Simulation summary

formula	case	method	remark	W 4f7/2 BE (vs. EF, one-point calibration to experiment) [eV]	tungsten 4f7/2 core-electron binding energy shift (ΔCEBE) from the same level in the substrate [eV]
bare W(110) surface	surface W atom (bonded to 10 W, and to Cl of the adsorbate; level with the adsorbate-free surface's top heavy atom; one of 3 alike) beside intact adsorbed SiCl4, coverage 0.88 × 10¹⁴ cm⁻²	RPBE ΔSCF on r2SCAN+rVV10 geometries	its lab check passed, but had no case like this; at best metastable, as a reacted form is lower	31.22	-0.17